Computed values

The band of the antisymmetric Si-H stretch of SiH3 bonded to Si (2 modes per cell) at the reacting site after the step SiH4(g) → SiH3* + H* (at two neighbouring top atoms (bare Si and bare Si)) on (111)-oriented silicon with hydrogen surface termination outside the reaction site (1.2 nm² supercell) was studied in rev-vdW-DF2 (remark: not checked against measurements; the product may have lower forms), where its surface-normal component of the infrared intensity per cell equals 0.1 km/mol.

The band of the antisymmetric C-H stretch of CH3 bonded to N (the higher in wavenumber of 2 such; 4 modes per cell) at the reacting site before the step O-H* + O-Hf(C5H5)(NMe2)2* → (O)2Hf(C5H5)(NMe2)* + HNMe2 (earlier: HfCp(NMe2)3 binds at O-H and loses NMe2 as HNMe2) on amorphous SiO2 with 4.1 OH/nm² (1.5 nm² supercell) was studied in PBEsol (remark: not checked against measurements; one small patch, and a learned potential made the glass), where its surface-normal component of the infrared intensity per cell equals 12 km/mol.

The band of the symmetric N-H stretch of hydrogen-bonded NH2 bonded to Si (one mode per cell) at the reacting site before the step N-MoF5* + NH3 → N-MoF4(NH2)* + HF (earlier: MoF6 binds at N-H and loses F as HF; one surface proton had also moved) on β-Si3N4(0001) surface terminated with 6.0 NH2 and 6.0 NH per nm² (1.5 nm² supercell) was studied in PBEsol (remark: not checked against measurements; rough, from few k-points), where its in-plane IR intensity per cell (x + y) equals 330 km/mol.

Within rev-vdW-DF2, the band of the Si-H stretch of SiH2 bonded to two Ge (the higher in wavenumber of 2 such; one mode per cell) at the reacting site before the step Cl* + H* → HCl(g) (with both atoms from the first of two neighbouring top atoms that aren't dimerised (SiH-Cl and SiH-H); each site atom also has an outer H) on otherwise H-covered Ge(001)-2×1, with its top layer of Si (2.6 nm² supercell) (remark: not checked against measurements) is found to have a surface-normal component of the infrared intensity per cell of 5.1 km/mol.